Calculated properties

Compound & Space group & Method & Result \\
\hline
Ge1 Mn1 O1 Se1 & P2$_{1}$/c, monoclinic & r2SCAN meta-GGA & formation energy -0.98 eV per atom \\
Li4CrGeO6 & C2 & r2SCAN+U & electrons per atom (filled shells, O 2p) 5.1; band centre from the valence band top (filled shells, O 2p) -2.94 eV \\
Sc11 Y1 & P6/mmm, hexagonal & r2SCAN meta-GGA & plasma frequency 1.61 eV; rms Fermi velocity 1.59 ×10⁵ m/s; resistivity times mean free path 33.8 ×10⁻¹⁶ Ω m²; lowest plasma frequency 0.96 eV; highest plasma frequency 2.43 eV; resistivity times mean free path along best axis 15.8 ×10⁻¹⁶ Ω m² \\
Sc5 Te2 & Cmcm, orthorhombic & r2SCAN meta-GGA & mean Bader charge (Sc) 0.83 e; mean Bader charge (Te) -1.95 e \\
Ca1 Mg4 Sn3 & P4/mmm, tetragonal & r2SCAN meta-GGA & unscreened plasma energy of free electrons 1.91 eV; least unscreened plasma energy over polarisations 1.68 eV; lowest plasmon 12.20 eV; sunlight absorbed by an opaque piece 52 %; daylight through a 10 nm film 15 %; width of hyperbolic range 0.00 eV \\
Be1 Cs4 H6 & Cm, monoclinic & r2SCAN + SOC & valence spin splitting 23 meV; conduction spin splitting 13 meV; conduction spin splitting coefficient α 0.08 eV Å \\
Rb1 Se8 Ti5 & C2/m, monoclinic & r2SCAN meta-GGA & net magnetic moment 0.00 μB per atom \\
C5H10BrN3O & P-1 & r2SCAN+rVV10 & bulk over shear modulus 3.56; longitudinal sound speed 3.24 km/s; transverse sound speed 1.46 km/s; mean sound speed 1.65 km/s; Debye temperature 230 K; minimum lattice thermal conductivity 0.75 W/(m K) \\
cesium azidotetrazolate & P2$_{1}$2$_{1}$2$_{1}$, orthorhombic & r2SCAN meta-GGA & nearest neighbours (N–N) 1.13 Å; nearest neighbours (C–N) 1.33 Å; nearest neighbours (Cs–N) 3.19 Å \\
P1 Se1 Zr1 & Immm, orthorhombic & r2SCAN meta-GGA & sunlight absorbed by an opaque piece 59 %; daylight through a 10 nm film 35 %; width of hyperbolic range 0.00 eV; mean interband ε2 from 800 to 2500 nm 11 \\
Al1 Ba2 Ga1 Pd6 & R$\bar{3}$m, rhombohedral & r2SCAN meta-GGA & colour CIELAB (L*) 78; colour CIELAB (a*) -3; colour CIELAB (b*) 0.00; colour CIELAB (C*) 3 \\
Bi2 Co1 O6 Pd1 & P2$_{1}$/c, monoclinic & r2SCAN+U & elastic constant (C44) 76.5 GPa; elastic constant (C55) 60.1 GPa; elastic constant (C66) 45.2 GPa; elastic constant (C15) -25.4 GPa; elastic constant (C25) -7.3 GPa; elastic constant (C35) -8.5 GPa \\
cysteine & P2$_{1}$/c, monoclinic & r2SCAN+rVV10 & electrons per atom (filled shells, C 2p) 2.4; band centre from the valence band top (filled shells, C 2p) -5.24 eV; electrons per atom (filled shells, H 1s) 0.6; band centre from the valence band top (filled shells, H 1s) -5.99 eV; electrons per atom (filled shells, O 2p) 4.7; band centre from the valence band top (filled shells, O 2p) -2.69 eV \\
Nb5Au2 & I4/mmm & r2SCAN meta-GGA & formation energy -0.12 eV per atom \\
Cl6 In2 Li1 Np1 & C2/m, monoclinic & r2SCAN+U & site moments (Np) 3.69 μB \\
hexagonal CsMnF3 & P63/mmc & r2SCAN+U & mean Bader basin volume (Cs) 31.1 Å³; mean Bader basin volume (Mn) 10.0 Å³; mean Bader basin volume (F) 14.6 Å³ \\
Se3 Ti2 & R$\bar{3}$, rhombohedral & HSE06 hybrid DFT & sizes of the largest moments within atomic spheres (Ti) 0.82 μB \\
Ba1 In1 Na1 S3 & Cmcm, orthorhombic & r2SCAN+rVV10 & nearest neighbours (In–S) 2.42 Å; nearest neighbours (Na–S) 2.78 Å; nearest neighbours (Ba–S) 3.22 Å \\
sodium indium double tungstate & P2/c, monoclinic & r2SCAN meta-GGA & mean Bader basin volume (Na) 8.2 Å³; mean Bader basin volume (In) 11.5 Å³; mean Bader basin volume (W) 9.0 Å³; mean Bader basin volume (O) 13.8 Å³ \\
CaZrCu4Al2 & P-6m2 & r2SCAN meta-GGA & states at the Fermi level per eV per atom of its element (Ca 3d) 0.50; states at the Fermi level per eV per atom of its element (Zr 4d) 1.03; states at the Fermi level per eV per atom of its element (Cu 3d) 0.092; states at the Fermi level per eV per atom of its element (Al 3p) 0.43 \\
Ge1 Ni1 O6 Ta1 & P4$_{2}$nm, tetragonal & r2SCAN+U shifted to the HSE06 gap & refractive index at long wavelengths 2.60; electronic permittivity 6.76; refractive index at 589 nm 3.04; birefringence at long wavelengths 0.266; birefringence at 589 nm 0.754; onset of direct absorption at 1 per μm 1.74 eV \\
Ag5 Ga2 La1 & Immm, orthorhombic & r2SCAN meta-GGA & colour CIELAB (L*) 85; colour CIELAB (a*) 0.00; colour CIELAB (b*) 8; colour CIELAB (C*) 8 \\
Al1 Co1 Rh2 & P4/mmm, tetragonal & r2SCAN meta-GGA & states at the Fermi level 0.55 per eV per atom \\
Y3Ni2Sn2 & Immm & r2SCAN meta-GGA & net magnetic moment 0.00 μB per atom \\